DFT results

| formula | space group | method | average C Bader charge [e] | average H Bader charge [e] | average O Bader charge [e] | average N Bader charge [e] | average S Bader charge [e] |
|---|---|---|---|---|---|---|---|
| C18H14N2O3S | P-1 | r²SCAN+rVV10 | 0.06 | 0.08 | -1.12 | -1.04 | 3.12 |